hybrid DFT (HSE06) gives Nb4Mo3Ni2 [P-3m1] (on the lattice of Nb4Mo3Ru2) a calculated band gap of 0.0 eV.